First-principles data

| Crystal | Symmetry | Theory | Spin-phonon shift Δω_s-ph at q = 0 [1/cm] | Wavenumber of the softest optical mode at Γ across the two spin configurations [1/cm] |
|---|---|---|---|---|
| BaMn2OTe2 | Pmmn, no. 59 | r2SCAN+rVV10 | 28 | 47 |
| manganese monotelluride (MnTe) | F-43m, no. 216 | r2SCAN+rVV10 | 2 | 191 |